Calculated properties

Task: estimate the LAK on r2SCAN geometries result for an In atom (bonded to 4 O; to 5 O without the defect; 2.44 Å from the defect) at an O vacancy holding two H (charge 0; as two H on metals; the missing O was bonded to 2 In and 1 Ga; nearest metals Ga at 1.7 Å, In at 2.0 Å, In at 2.4 Å, Ga at 3.3 Å and Zn at 3.8 Å) in underdense amorphous InGaZnO4 of density 4.75 g/cm³ (remark: such values missed their lab check, which had only other elements; a learned potential made the glass).
Answer: nuclear quadrupole interaction constant C_Q(¹¹⁵In) -401 MHz